bilayer of α-In2Se3 (fourfold side up) on α-In2Se3 (fourfold side down) midway between AbBcA BcAaB and AbBcA CaBbC stacking, registry given bottom first, anions in caps; DFT (LDA) (remark: not checked against measurements); energy relative to AbBcA BcAaB stacking: 36.40 meV per unit cell; interlayer spacing between the facing atomic planes: 2.938 Å